Computed values

Calculations on intermetallic ZrAg [P4/nmm] (at the lattice parameters of TiAg) with r2SCAN+SOC (remark: doubtful) yield an electronic density of states near the Fermi level (within about 0.2 eV) of 0.529 states/eV per atom and an average v_F of 4.267 10⁵ m/s.

With r²SCAN, we obtain for hcp elemental silver [P6_3/mmc] an electronic density of states near the Fermi level (within about 0.2 eV) of 0.271 states/eV per atom and an average v_F of 14.15 10⁵ m/s.

With SCAN, we obtain for tungsten vanadium oxide (WVO4) [Cmmm] (at 8 GPa) an electronic density of states near the Fermi level (within about 0.2 eV) of 0.532 states/eV per atom.

With LDA+U, we obtain for Cd1 Ge2 O5 Sn1 [P3m1] (at the lattice parameters of MgGe2SnO5) an electronic density of states near the Fermi level (within about 0.2 eV) of 0.121 states/eV per atom.

With PW91, we obtain for MgCu2-type ZrW2 (-3.6% isotropic strain within the (001) plane) an electronic density of states near the Fermi level (within about 0.2 eV) of 0.477 states/eV per atom, a strain energy of 50.61 meV/atom and an average in-plane stress (σ_xx + σ_yy)/2 (tensile > 0) of -12.43 GPa.

Calculations on AgCu2Sn [F-43m] with GGA-PBEsol yield an electronic density of states near the Fermi level (within about 0.2 eV) of 0.223 states/eV per atom and an average v_F of 11.93 10⁵ m/s.

With PBE+D3(BJ), we obtain for Nb1 Re1 S2 Se2 [P-6m2] (+3% biaxial strain parallel to (0001), zero out-of-plane strain) an electronic density of states near the Fermi level (within about 0.2 eV) of 0.710 states/eV per atom, a strain energy of 23.15 meV/atom and an average in-plane stress (σ_xx + σ_yy)/2 (tensile > 0) of 6.274 GPa.

With GGA-PBEsol, we obtain for lanthanum indium boride (La3InB) [Pm-3m] (at the lattice parameters of La3InC) an electronic density of states near the Fermi level (within about 0.2 eV) of 0.948 states/eV per atom, a G_Hill of 29.26 GPa, a Hill-averaged Young's modulus of 75.23 GPa, an elastic stiffness coefficient c11 of 100.6 GPa, an elastic stiffness coefficient c12 of 37.45 GPa and an elastic stiffness coefficient c44 of 27.80 GPa.